Computed values

Ru2Nb2CN2 [No. 44] by DFT-r2SCAN → volumetric mass density 8.987 g/cm3, mean nearest-neighbour (NN) spacing 2.100 Å, lattice parameter a 4.297 Å, lattice constant b 4.364 Å, lattice parameter c 8.434 Å, average Ru-site bond length (first coordination sphere) 2.157 Å
Al2PNbO8 [No. 65] by DFT-r2SCAN → volumetric mass density 4.641 g/cm3, mean nearest-neighbour (NN) spacing 1.797 Å, lattice parameter a 6.118 Å, lattice constant b 6.220 Å, lattice parameter c 5.751 Å, avg. NN distance at the Nb site (6 neighbors) 1.972 Å
HgAgCuGeS4 [No. 82] by DFT-r2SCAN → volumetric mass density 5.551 g/cm3, mean nearest-neighbour (NN) spacing 2.332 Å, lattice parameter a 5.632 Å, lattice parameter c 10.80 Å, average distance from Cu to its 4 nearest neighbors 2.287 Å, average distance from Ag to its 4 nearest neighbors 2.531 Å
RuCaSi2 [No. 123] by DFT-r2SCAN → volumetric mass density 5.041 g/cm3, mean nearest-neighbour (NN) spacing 2.654 Å, lattice parameter a 2.991 Å, lattice parameter c 7.266 Å, avg. NN distance at the Si site (5 neighbors) 2.598 Å
HgPb3S2Se2 [No. 160] by DFT-HSE06 → volumetric mass density 8.108 g/cm3, mean nearest-neighbour (NN) spacing 2.872 Å, lattice parameter a 4.231 Å, lattice parameter c 41.39 Å, avg. NN distance at the Hg site (6 neighbors) 2.881 Å
sphalerite (zinc sulphide), (110) biaxial strain, ε = +1% by DFT-r2SCAN → volumetric mass density 4.089 g/cm3, mean nearest-neighbour (NN) spacing 2.339 Å, shortest bond length from S to its first coordination sphere 2.339 Å, distance from sulfur to the furthest atom in its first coordination sphere 2.346 Å, strain perpendicular to the (110) plane -0.747 %; vs observed: unstrained ZnS (cubic, F-43m): density = 4.087 g/cm³ (298 K)
silver hexafluoroantimonate(V) [No. 148] by DFT-PBEsol → volumetric mass density 4.036 g/cm3, mean nearest-neighbour (NN) spacing 1.977 Å, shortest bond length from F to its first coordination sphere 1.914 Å, distance from fluorine to the furthest atom in its first coordination sphere 1.914 Å; vs observed: AgSbF6 (KSbF6 type, cubic, Ia-3): density = 4.75 g/cm³ (pycnometry)
Al2MoFe3 [No. 156] by DFT-r2SCAN → volumetric mass density 6.668 g/cm3, mean nearest-neighbour (NN) spacing 2.515 Å, lattice parameter a 4.160 Å, lattice parameter c 5.274 Å, average distance from Fe to its 14 nearest neighbors 2.757 Å, average distance from Mo to its 14 nearest neighbors 2.767 Å
CSi3 [No. 10] by DFT-r2SCAN → volumetric mass density 2.933 g/cm3, mean nearest-neighbour (NN) spacing 1.924 Å, lattice parameter a 5.624 Å, lattice constant b 3.014 Å, lattice parameter c 6.433 Å, conventional-cell β 91.71 °
GeSnS2Se2 [No. 6] by r2SCAN+rVV10 → volumetric mass density 4.964 g/cm3, mean nearest-neighbour (NN) spacing 2.516 Å, lattice parameter a 6.057 Å, lattice constant b 3.626 Å, lattice parameter c 6.297 Å, conventional-cell β 90.14 °
Mg3ZnSe3Te [Pm] by DFT-r2SCAN → volumetric mass density 3.861 g/cm3, mean nearest-neighbour (NN) spacing 2.542 Å, lattice parameter a 6.899 Å, lattice constant b 4.260 Å, lattice parameter c 7.357 Å, conventional-cell β 90.29 °
HgAu2SiS2Se2 [No. 5] by DFT-r2SCAN → volumetric mass density 6.785 g/cm3, mean nearest-neighbour (NN) spacing 2.282 Å, lattice parameter a 12.13 Å, lattice constant b 5.989 Å, lattice parameter c 6.454 Å, conventional-cell β 118.2 °